Calculated properties

* second transition state in the aqueous cleavage of the B-N bond of B(NH2)2-NHB(NH2)2 (a cluster model of boron nitride) by acid hydrolysis with H3O⁺, 3 further explicit waters, etchant at 1 mol/L, associative path; at this point: H transfer: ωB97M-V/SMD//B3LYP-D4 B-N Wiberg bond order (bond to the leaving group) 0.89, intrinsic atomic orbital (IAO) charge on the B center 0.78 e, IAO-derived partial atomic charge on the N being displaced -0.85 e